- wurtzite-structure AlN containing 8.33 at.% magnesium and 8.33 at.% zirconium relative to total cations, (0001) film, 0% biaxial strain, one Al40Mg4Zr4N48 SQS: r2SCAN+rVV10 (remark: not checked against measurements) longitudinal sound speed along c at open circuit 9.86 km/s
- La-doped wurtzite GaN with La on 33.3% of cation sites, 0 GPa, Ga32La16N48 quasirandom supercell, single configuration: LDA (remark: not checked against measurements) longitudinal sound speed along c at open circuit 5.85 km/s
- wurtzite-structure GaN containing 16.7 at.% calcium and 16.7 at.% silicon relative to total cations, 0 GPa, Ga32Ca8Si8N48 quasirandom supercell, single configuration: LDA (remark: not checked against measurements) longitudinal sound speed along c at open circuit 7.61 km/s
- wurtzite-type AlN containing O at 6.25% of anion sites and charge-balancing cation vacancies at 2.08% of cation sites, +3% biaxially strained (0001) film, modeled with a cell of Al47N45O3: r2SCAN (remark: not checked against measurements) longitudinal sound speed along c at open circuit 10.22 km/s
- wurtzite Al0.83Sc0.17N with La on 8.33% of the cation sites, stress-free, one quasi-random Al36Sc8La4N48 cell: r2SCAN+rVV10 longitudinal sound speed along c at open circuit 8.79 km/s
- Lu-doped wurtzite AlN with Lu on 16.7% of cation sites, (0001) film, +3% biaxial strain, one Al40Lu8N48 SQS: r2SCAN+rVV10 (remark: not checked against measurements) longitudinal sound speed along c at open circuit 7.86 km/s
- ZnO (wurtzite), Ge content 4.17% of cation sites, compensating cation vacancies 4.17% of cation sites, 0 GPa, Zn44Ge2O48 quasirandom supercell, single configuration: LDA (remark: not checked against measurements) longitudinal sound speed along c at open circuit 6.19 km/s
- Lu-doped wurtzite AlN with Lu on 33.3% of cation sites, (0001) film, -3% biaxial strain, one Al32Lu16N48 SQS: r2SCAN+rVV10 (remark: not checked against measurements) longitudinal sound speed along c at open circuit 6.99 km/s
- La-doped wurtzite Ga0.75Sc0.25N with La on 2.08% of cation sites, 0 GPa, Ga35Sc12LaN48 quasirandom supercell, single configuration: HSE06 (remark: not checked against measurements) longitudinal sound speed along c at open circuit 7.28 km/s
- vacancy-compensated Mg-doped wurtzite GaN (Mg on 12.5% of cation sites, vacancies on 4.17% of N sites), 0 GPa, Ga42Mg6N46 quasirandom supercell, single configuration: PBEsol (remark: not checked against measurements; the gap is narrow, which makes responses unsure) longitudinal sound speed along c at open circuit 7.52 km/s
- wurtzite Al0.75Sc0.25N with Ga on 50% of the cation sites, stress-free, one quasi-random Ga24Sc12Al12N48 cell: LDA longitudinal sound speed along c at open circuit 7.77 km/s
- AlN (wurtzite), Hf content 6.25% of cation sites, compensating cation vacancies 2.08% of cation sites, (0001) film, +3% biaxial strain, one Al44Hf3N48 SQS: r2SCAN+rVV10 (remark: not checked against measurements) longitudinal sound speed along c at open circuit 8.93 km/s
- La-doped wurtzite Al0.75Sc0.25N with La on 8.33% of cation sites, 0 GPa, Al32Sc12La4N48 quasirandom supercell, single configuration: LDA longitudinal sound speed along c at open circuit 8.28 km/s
- Mg-doped wurtzite BeO with Mg on 16.7% of cation sites, 0 GPa, Be40Mg8O48 quasirandom supercell, single configuration: r2SCAN (remark: not checked against measurements) longitudinal sound speed along c at open circuit 11.07 km/s
- B-doped wurtzite AlN with B on 6.25% of cation sites, 0 GPa, Al45B3N48 quasirandom supercell, single configuration: LDA longitudinal sound speed along c at open circuit 11.10 km/s
- wurtzite-structure AlN containing 8.33 at.% indium and 8.33 at.% lutetium relative to total cations, 0 GPa, Al40In4Lu4N48 quasirandom supercell, single configuration: HSE06 longitudinal sound speed along c at open circuit 8.87 km/s